formula & symmetry & functional & remark & directionally averaged hole effective mass (harmonic mean) [m_e] \\
\hline
InTaF6 & R-3 & LDA & doubtful & 1.173 \\